At the HSE06 level, cubic antiperovskite Ca3AuN shows a calculated band gap of 0.0 eV.

At the LDA level, Fe2Ni6P in Cmmm, #65 shows a bulk modulus of 233 GPa.

According to r2SCAN, Pt2Ag2Hg3 in I4/mmm, #139 has a volume of 19 Å³ per atom.

At the r2SCAN+rVV10 level, LiTlCu2Cd2In2S8 in Pmm2, #25 shows a formation energy of -0.7 eV per atom.

At the r2SCAN+rVV10 level, a (10-1) slab of UV2O7(SeO3) in P-1, #2 shows a semilocal ionisation energy of 8.20 eV and a semilocal electron affinity of 6.05 eV.

According to r2SCAN, the full-Heusler Ni2TiIn (110) surface (no spin) has a surface energy of 1.6 J/m².

At the r2SCAN level, Ba2Ti5HO9 in P4/mmm, #123 shows a formation energy of -3.0 eV per atom.

According to a learned potential, on slabs that it relaxed and DFT didn't, BaLa11 in P-3m1 has a mean surface energy of the equilibrium shape, from slabs that a learned potential relaxed and DFT didn't of 0.74 J/m², a share of the equilibrium shape on its main form of face, from slabs that a learned potential relaxed and DFT didn't of 39 %, a flatness of the equilibrium shape, from slabs that a learned potential relaxed and DFT didn't of 1.54, an elongation of the equilibrium shape, from slabs that a learned potential relaxed and DFT didn't of 1 and a sphericity of the equilibrium shape, from slabs that a learned potential relaxed and DFT didn't of 0.89.

At the r2SCAN level, the CaMg2F6 (10-1) surface in C2/m, #12 shows an ionization potential of 8.7 eV.

At the r2SCAN+rVV10 level, the (010) surface of Li2Te·2H2O in Cmmm shows a surface energy of 0.4 J/m².

According to r2SCAN+rVV10, Ta3AsS6 in P6322, #182 has a shear modulus of 57 GPa and a Young's modulus of 141 GPa.

At the r2SCAN level, Cs2MgI2Br2 in I4/mmm, #139 shows a volume of 44 Å³ per atom.

At the r2SCAN+rVV10, against HSE06's band edges level, hydrogen at an interstitial site in MgZn3Po4 in P-43m, #215 shows a defect's donor level, below the conduction-band bottom of 0.05 eV, a defect's acceptor level, above the valence-band top of 0.74 eV, a defect's deepest level, from the nearer band edge of 0.05 eV and a formation energy of interstitial H⁺ at the valence-band top of 1.21 eV.

According to r2SCAN, Zr3Nb2MnGe3 in Pmmn, #59 has a mean energy of a set of vacancies of 2.47 eV.

At the HSE06 level, InAl2N3 in P42/mnm, #136 shows a calculated band gap of 3.4 eV.

At the r2SCAN+D4 level, Nb3Te2Br4 in P-1, #2 shows a shear modulus of 20 GPa and a Young's modulus of 48 GPa.